Calculated properties

compound  symmetry  case  theory  remark  in-plane (basal) effective diffusion activation energy for interstitial Ru at 300 °C, sum of formation and migration energies [eV]
Ru2Al3  I4/mmm  0.2 at.% excess Al  RPBE + dilute-defect thermodynamics  the same calculation in r2SCAN missed its lab check on diffusion in compounds; a lower path may exist; uses lower magnetic states in which it wasn't relaxed  7.07